DFT results

OFR2 predicts that CoNi₄Al₅ (space group P4/mmm) has a density of states within about 0.2 eV of the Fermi energy of 0.457 states/eV per atom.
r²SCAN gives V₄Cu₂CN (space group P-3m1) a density of states within about 0.2 eV of the Fermi energy of 0.757 states/eV per atom.
MS-PBEl predicts that Mg2HfTaN4 (space group P2/m) has a density of states within about 0.2 eV of the Fermi energy of 0.193 states/eV per atom.
HSE gives LaRhPdAu (space group Pmmm) a density of states within about 0.2 eV of the Fermi energy of 0.247 states/eV per atom and an average v_F of 7.473 10⁵ m/s.
LDA gives SrMgPd₂Zn (space group I-4m2) a density of states within about 0.2 eV of the Fermi energy of 0.362 states/eV per atom.
r2SCAN+SOC gives L12 TiPt3 (space group Pm-3m) (on the lattice of HfPt3) a density of states within about 0.2 eV of the Fermi energy of 0.368 states/eV per atom.
r²SCAN predicts that AlB2-type tantalum diboride (space group P6/mmm) has a density of states within about 0.2 eV of the Fermi energy of 0.334 states/eV per atom and an average v_F of 9.009 10⁵ m/s.
r2SCAN+SOC predicts that YZn₂Al₃ (space group P6/mmm) has a density of states within about 0.2 eV of the Fermi energy of 0.382 states/eV per atom.
optPBE-vdW predicts that MgScHf (space group P3m1) has a density of states within about 0.2 eV of the Fermi energy of 1.012 states/eV per atom, an average v_F of 1.883 10⁵ m/s, a polarization-averaged intraband plasma energy of 2.353 eV, an ab-plane unscreened plasma frequency of 2.586 eV, an intraband plasma energy for polarisation parallel to the c axis of 1.799 eV and a ρ_0λ averaged over transport directions of 21.12 10⁻¹⁶ Ω m².
GGA-PBEsol predicts that Ti₃Pt₂PdGa₂Al (space group Amm2) (remark: doubtful: the average over energy may be far from the value at the Fermi level itself, and can even change the other way) has a density of states within about 0.2 eV of the Fermi energy of 0.642 states/eV per atom.
r²SCAN predicts that Pd3In2S2 (space group R-3m) has a density of states within about 0.2 eV of the Fermi energy of 0.401 states/eV per atom.
optPBE-vdW gives Lu₂Ga (space group I4/mmm) a density of states within about 0.2 eV of the Fermi energy of 0.779 states/eV per atom and an average v_F of 3.276 10⁵ m/s.
HSE gives MnFePt₂ (space group I-4m2) a density of states within about 0.2 eV of the Fermi energy of 0.322 states/eV per atom, a spin polarisation near the Fermi level of 19.83 % and a maximum spin magnetic moment on a single atom of 4.381 μB.
GGA-PBEsol gives BaAg5 (space group F-43m) a density of states within about 0.2 eV of the Fermi energy of 0.602 states/eV per atom.
r2SCAN+SOC gives Sn₂GeSi₂ (space group R-3m) ((0001) plane strained biaxially by +0.8%) a density of states within about 0.2 eV of the Fermi energy of 0.085 states/eV per atom, an elastic strain energy of 1.252 meV per atom and a ⟨σ_∥⟩ (tension positive) of 1.023 GPa.
LDA predicts that TiIrAgGa (space group F-43m) (constrained to the TiIrCuGa lattice) has a density of states within about 0.2 eV of the Fermi energy of 0.797 states/eV per atom and an average v_F of 2.951 10⁵ m/s.